Computed values

Crystal & Space group & Case & Theory & Remark & Stiffness matrix element C11 [GPa] & Stiffness matrix element C12 [GPa] & Stiffness matrix element C13 [GPa] & Stiffness matrix element C33 [GPa] & Stiffness matrix element C44 [GPa] & expt. \\
\hline
bct In & - & - & PET-OMat-S (machine-learned potential) & - & 55.83 & 18.16 & 30.97 & 48.75 & 22.04 & C11 45.4 GPa (body-centered tetragonal, single crystal, 298 K, adiabatic), C12 39.5 GPa (single crystal, 293 K), C13 41.51 GPa (tetragonal, single crystal, 300 K, adiabatic), C33 45.15 GPa (bct, single crystal, 300 K), C44 6.53 GPa (tetragonal, single crystal, 300 K, adiabatic) \\
Cu2 Mo1 Ti1 & P4mm & - & GGA-PBEsol & doubtful: the cell is unstable against strain in DFT & 148.6 & 240.5 & 132.1 & 290.3 & 59.98 & - \\
C1 N1 Na1 O1 & R3m & at 8 GPa & GGA-PBEsol & - & 70.34 & 48.01 & 61.72 & 188.4 & -31.43 & - \\
CaSn2Ge2 & P-3m1 & - & MACE-MPA-0 (machine-learned potential) & - & 43.60 & 50.84 & 26.76 & 50.95 & 19.50 & - \\